Simulation summary

Calculations on solid Hf(C17H29)(C7H7) (C17H29 has SMILES CC(C)c1c[c-](C(C)C)c(C(C)C)c1C(C)C, C7H7 has SMILES C1=CC=C[CH-]C=C1) (hypothetical molecular crystal built by substitution into the Zr analogue's structure, P21/c, 4 f.u. per primitive cell) with rev-vdW-DF2 yield a density of 1.610 g/cm³ and a lattice constant along the unique axis of 8.523 Å.